Sr2AuSi in P21/m by r2SCAN => reflectance dip wavelength 460 nm, dip reflectance 33 %
PdNiV₂ in P4/mmm by r2SCAN => reflectance dip wavelength 540 nm, dip reflectance 57 %
InZnCuLa in F-43m by r2SCAN => reflectance dip wavelength 410 nm, dip reflectance 43 %
LaS in P63/mmc by r2SCAN+rVV10 => reflectance dip wavelength 460 nm, dip reflectance 15 %